diffusion of the B interstitial or interstitialcy along the Σ9 (221)[1-10] symmetric tilt grain boundary in diamond-cubic Si, charge state q = 0
functional: HSE06
remark: not checked against measurements
energy change on moving the defect from bulk silicon to its segregation site (negative if trapped): -1.21 eV